Simulation summary

gaseous SnMeCl2, name: dichloro(methyl)tin by binary-encounter-Bethe (BEB) theory on G0W0 levels//ωB97X-D3(BJ) (remark: this method missed its lab check) -> peak total electron-impact ionization cross section 14.3 Å²
W vacancy (V_W) close to the interface between amorphous HfO<sub>2</sub> and the underlying monolayer WS<sub>2</sub>, 3.1 Å into the monolayer WS2 from interface 2, at a site bonded to 6 S, Fermi level at the VBM of monolayer WS2, against bcc W by r²SCAN+rVV10 (remark: one site in one model; includes a wider rearrangement of the stack; not converged with the cell's size; not checked against measurements) -> formation energy (charge +3) 6.00 eV